Calculated properties

According to PBEsol on HSE06 geometries, the manganese–nitrogen complex (Mn_Ga–N_i) in wurtzite gallium(III) nitride (P6_3mc) (charge 0, spin 5/2, about C1 symmetry, nucleus: Ga with 4 N at 1.91 to 1.98 Å, 3.36 Å from the atom with the most spin) (remark: a state with opposed spins is lower; not HSE06's ground state) has a ⁶⁹Ga quadrupole coupling constant of 38.6 MHz and a net spin within the atom's Voronoi cell of 0.037 electrons.